Calculated properties

Crystal & Space group & Method & Remark & Total magnetic moment per atom [μB per atom] & measured \\
\hline
RbCuAlN2 & P-4m2 & r2SCAN & - & 0.20 & - \\
FeSO$_4$ (iron(II) sulfate) & Cmcm & HSE06 & - & 0.67 & - \\
FeCo & P-3m1 & PBEsol & doubtful & 0.00 & FeCo (CsCl type (B2), Pm-3m): saturation moment per atom = 2.35 μB (atomically ordered) \\
TaMnBa$_2$O$_6$ & P4/mmm & revPBE & - & 0.40 & - \\